Computed values

Compound; Symmetry; Case; Theory; Calculated smallest direct gap [eV]; experimental value
zinc-blende ZnSe; F-43m; (110) surface, 6.1 Å film; HSE; 2.924; bulk ZnSe (F-43m): band gap 2.6 eV (300 K)